DFT results

At the PBEsol on r2SCAN+rVV10 geometries level, an isolated slab with 6 metal-atom layers built from bulk P21/c Hf0.5Zr0.5O2 in the (001) orientation (Hf and Zr in alternate planes, 2×1 cell, bare, doped with 1 N for O and 1 F for O per 53 Å² cell, dopants in the middle layers) (remark: not checked against measurements) shows a solution energy (taking up HF and NH3 and giving off H2O) of 1.707 eV per N.